Simulation summary

Task: estimate the transition-state theory on PBEsol result for isolated Cu_ad on Pt(111) with a 1/4 ML I adlayer (remark: not checked against measurements; the search for paths was incomplete; the added element's arrangement is assumed; the prefactor is assumed, and may be tenfold off).
Answer: rate per path of hopping in the easiest direction (25 °C) 7e+06 s⁻¹, rate per path of hopping in the easiest direction (100 °C) 1.4e+08 s⁻¹, rate per path of hopping in the easiest direction (250 °C) 4.4e+09 s⁻¹ and rate per path of hopping in the easiest direction (400 °C) 3.2e+10 s⁻¹

Q: What does ωB97M-V//ωB97X-D3(BJ) give for the vapor-phase ligand metathesis of HfH(CH$_{3}$O)$_{3}$ with SiH$_{4}$ giving HfH$_{2}$(CH$_{3}$O)$_{2}$ and SiH$_{3}$OCH$_{3}$ (remark: not checked against measurements; the saddle lies below the separated products)?
A: The activation enthalpy at 298 K (from separated reactants, singlet path) is 45.8 kJ/mol.

Task: estimate the ωB97M-V//ωB97X-D3(BJ) result for gaseous Co(EtCp)(OH) (name: (ethylcyclopentadienyl)(hydroxo)cobalt).
Answer: Co 3d share of the extra electron's orbital in the relaxed anion 92 %, C 2p share of the extra electron's orbital in the relaxed anion 6 % and root-mean-square radius of the extra electron's orbital in the relaxed anion 1.0 Å

Task: estimate the DD-PBE0 on HSE06 geometries result for the $\mathrm{Ir_{Si}}$ defect in β-Si$_{3}$N$_{4}$ (charge -2, spin 1/2, about C1 symmetry, nucleus: Si with 4 N at 1.64 to 1.76 Å, 3.14 Å from the atom with the most spin) (remark: the ground state is unsure; the isotropic part lacks core polarization).
Answer: isotropic ²⁹Si hyperfine coupling a 8.91 MHz and axial ²⁹Si hyperfine coupling b (A∥ = a + 2b) -0.97 MHz

Q: What does PBEsol ΔSCF on r2SCAN+rVV10 geometries give for an N atom (in C6H18N3Zr; bonded to 2 C and Zr; one of 3 alike) of the adsorbed product of the step N-H* + Zr(NMe2)4 → N-Zr(NMe2)3* + HNMe2 on NH$_{2}$-functionalized α-cristobalite SiO$_{2}$(101) (4.9 groups/nm²) (coverage 0.61 per nm²) (remark: its lab check passed, but had no case like this; one of several forms of this termination; the surface is metastable, as it has a lower form; the product may have lower forms)?
A: The core-level N 1s binding energy (from the vacuum level of the adsorbate-free surface, calibrated to one measured line) is 402.04 eV.

Task: estimate the LAK ΔSCF on r2SCAN geometries result for an In atom (with a share of the trapped electrons; neighbours O at 2.12, 2.24, 2.33 and 2.45 Å; nearest metal In at 2.99 Å; 2.13 Å from the defect) at an O vacancy holding one H (charge -1; as H on metal; the missing O was bonded to 4 In; nearest metals In at 1.5 Å, In at 2.1 Å, In at 2.2 Å, In at 2.5 Å and Zn at 3.7 Å) in amorphous phase of In-Ga-Zn-O with 5:1:6 cation stoichiometry (remark: not checked against measurements; a learned potential made the glass; it may ionize in a larger cell; metals trap two of the electrons, and in HSE06 such forms are almost never as stable as charge +1; without the cell's charged background, about 0.2 eV higher per unit of positive charge).
Answer: core-level In 3d binding-energy shift (relative to its element's mean in the defect-free film) -0.51 eV

Q: What does r2SCAN+rVV10 on rev-vdW-DF2 geometries give for an ordered monolayer of the thiol C4H10S (R-SH → RS* + ½ H2, R = butyl) on bare Ti(0001) (3.85 molecules per nm², 2 per cell) (remark: not checked against measurements; r2SCAN+rVV10's magnetism here may be an artefact)?
A: The work function of the uncoated surface is 4.62 eV.

Task: estimate the optB88-vdW//rev-vdW-DF2 result for Mo(C6H6)(CO)3 adsorbed on Mo(110) precovered with 9.1 CO per nm² (1.75 nm² cell) (remark: the same calculation in rev-vdW-DF2 missed its lab check on clean surfaces).
Answer: adsorption energy (negative if bound) -4.67 eV

Task: estimate the ωB97X-D3(BJ) result for the product complex of the gas-phase protolysis Rh(EtCp)(chd) + HI → Rh(chd)I + EtCpH (singlet; EtCpH: 1-ethylcyclopentadiene, chd: 1,3-cyclohexadiene).
Answer: Rh-C distance (bond that the reaction breaks) 2.14 Å, Rh-C Mayer bond order (bond that the reaction breaks) 1.98, H-I distance (bond that the reaction breaks) 2.73 Å, H-I Mayer bond order (bond that the reaction breaks) 0.00, Rh-I distance (bond that the reaction forms) 2.67 Å and Rh-I Mayer bond order (bond that the reaction forms) 0.76

Q: What does B3LYP-D4/C-PCM give for the aqueous oxidation of the Si-C bond of Si(OSiH$_{3}$)(OH)$_{2}$-CH$_{3}$ (a cluster model of a low-k organosilicate) by peracetic acid (3 further explicit waters, etchant at 1 mol/L, multistep oxidation) (remark: this method missed its lab check; B3LYP-D4 and ωB97M-V disagree, so the saddle may be misplaced)?
A: The Gibbs energy rise at 25 °C (between the two points that set ωB97M-V's barrier) is 131.3 kJ/mol.

Task: estimate the G0W0@ωB97X-D3(BJ)//ωB97X-D3(BJ) result for gaseous FeCl (name: iron monochloride) (remark: not checked against measurements; a ground state's spin is unsure).
Answer: binding energy of occupied level 1 (counted from the highest, with levels of like energy grouped) 8.1 eV, binding energy of occupied level 2 (counted from the highest, with levels of like energy grouped) 10.4 eV, binding energy of occupied level 3 (counted from the highest, with levels of like energy grouped) 11.3 eV, binding energy of occupied level 4 (counted from the highest, with levels of like energy grouped) 11.4 eV, binding energy of occupied level 5 (counted from the highest, with levels of like energy grouped) 12.4 eV and binding energy of occupied level 6 (counted from the highest, with levels of like energy grouped) 12.6 eV

Task: estimate the r2SCAN+rVV10 result for a shorted ferroelectric capacitor of (001)-oriented HfO$_{2}$ (space group Pca2_1) with LaO-terminated LaNiO$_{3}$(001) electrodes (8 cation planes thick, cubic perovskite LaNiO3 strained to fit the film, abrupt single-domain model, polarization counted from cubic fluorite) (remark: this method missed its lab check; the electrode is strained by up to 6.6%; an electrode reconstructed; includes any change in the interface's bonding).
Answer: change in the electron barrier on polarization switching (pointing away from the electrode minus toward it) 0.34 eV and effective screening length 0.029 Å